PET-MAD-S 1.6 (machine-learned potential) gives a neutral rubidium antisite on the francium site (RbFr) in Fr2RbBiF6 (Fm-3m) (40-atom cell, from the pure elements) (remark: doubtful: the cell's symmetry or starting geometry may have kept it from a lower structure) a formation energy of 0.25 eV.
DFT-PBEsol gives CdHg6SeTeS5 (Cm) a volume of 26.9 Å³ per atom.
DFT-HSE06 gives BaSrCuSb (F-43m) a theoretical band gap of 0.57 eV.
DFT-PBEsol predicts that Mg2Ge2SbAs2P (C2) has a hole mass (harmonic mean over directions) of 0.145 m_e, a shear modulus (Hill average) of 23.42 GPa, a Young's modulus (Hill average) of 61.66 GPa, a highest zone-centre vibration of the computed cell of 357.8 cm⁻¹, an energy of mixing from MgGeSbAs and MgGeAsP in the I212121 structure of -1.304 meV/atom and a Poisson's ratio (Hill average) of 0.316.
DFT-PBEsol predicts that Au3Sn3Bi (R-3) has a density of states within about 0.4 eV of the Fermi level of 0.400 states/eV per atom.
DFT-r2SCAN gives a neutral tin antisite on the lead site (SnPb) in PbSn2S3 (P-1) (36-atom cell) a mean outward shift of the defect site's first shell of neighbours of -0.069 Å and a largest shift of a host atom of 0.104 Å.
DFT-PBEsol gives a (101)-oriented surface of HfV2Ga4 (I4/mmm) (4.0 Å film) a work function of 4.61 eV.
DFT (LDA) predicts that BaPdInSn2 (I4mm) (remark: doubtful: it includes the strain energy of another functional's geometry) has a formation energy of -0.66 eV per atom.
DFT-r2SCAN gives a (10-10)-oriented surface of CrRhAs (P-62m) (5.5 Å film) (remark: not the ground state) a net magnetic moment of 1.34 μB per atom.
BEEF-vdW gives Tl2LiAgI2Cl2 (Pmm2) a volume of 34.6 Å³ per atom.
r²SCAN+SOC predicts that Se substituting for Te (next to 1 Ag and 2 In) in AgIn5Te8 (P-42m) (1 in 16) (remark: doubtful: it includes the strain energy of another functional's geometry) has a substitution energy of -0.27 eV.
PET-MAD-S 1.6 (machine-learned potential) gives In8Al (I4/mmm) a lowest optical phonon at the zone centre (negative if imaginary) of 16.24 cm⁻¹.